First-principles data

| Compound | Symmetry | System | Method | Remark | Result |
|---|---|---|---|---|---|
| nickel(II) orthosilicate (Ni2SiO4) | #227 | Ag_{Si}, site fraction 1/4 | vdW-DF-cx | doubtful: it includes the strain energy of another functional's geometry | ΔE_sub 6.8 eV |
| CdZn4Se4Te | R3m | (11-20) surface, 4.1 Å film | HSE | - | VBM depth below vacuum 6.3 eV |